Calculated properties

crystal & system & functional & remark & net W growth per cycle (200 °C) [atoms/nm²] & net W growth per cycle (300 °C) [atoms/nm²] & net W growth per cycle (400 °C) [atoms/nm²] \\
\hline
thermal atomic layer deposition of W on W(110) from WOCl4 and B2H6, with WOCl4 dosed first & doses: 10 Pa for 2 s then 100 Pa for 10 s, with 5 s purges & a mean-field microkinetic model on rev-vdW-DF2 (worse than guessing on published processes) & this model missed its lab check; by-products leave only because the model's crowding weakens their binding; self-limited growth & 3.7 & 9.6 & 12 \\